First-principles data

Calculations on the (11-20) surface of alpha-AlH3 (6.7 Å thick film) with PBE0@PBE yield an IP of 7.57 eV.
Calculations on the (110) surface of chalcopyrite CuAlS2 (7.5 Å thick film) with LDA yield an IP of 5.64 eV.
With optB88-vdW, we obtain for the (001) surface of HfTiO4 [C2/m, No. 12] (6.5 Å thick film) an IP of 8.53 eV.
With LDA, we obtain for the (0001) surface of alpha-quartz GeO2 [P3221] (5.6 Å film) an IP of 8.26 eV.
With HSE06, we obtain for an ultrathin sheet of Hf3SeS5 [P31m, No. 157] (2L) an IP of 6.69 eV.
With PBEsol, we obtain for a (110) slab of NaLaO2 (ca. 8 Å thick, outermost lanthanum exchanged for lutetium) an IP of 4.39 eV.
In the lab, HgS (phase not stated) shows an ionisation energy of 5.9 eV (photoelectric threshold). Calculations on the (10-10) surface of wurtzite HgS [P63mc, No. 186] (14.4 Å thick film) with HSE06 yield an IP of 6.08 eV.
With PBEsol, we obtain for the (11-20) surface of Hg2Zn3S4Se [R3m, No. 160] (4.0 Å thick film) an IP of 5.84 eV.
Calculations on the (11-20) surface of InAlSb2 [R3m] (4.5 Å film) with PBE0@PBE yield an IP of 5.65 eV.
Calculations on the (11-20) surface of CdPbSSe [R3m, No. 160] (6.1 Å thick film) with vdW-DF-C09 yield an IP of 5.24 eV.
Calculations on an ultrathin sheet of MoSeTe [P63mc, No. 186] (2L) with LDA (remark: doubtful) yield an IP of 5.52 eV.
Calculations on the (11-20) surface of K2ClBr [R-3m, No. 166] (9.0 Å thick film) with HSE06@PBE yield an IP of 6.58 eV.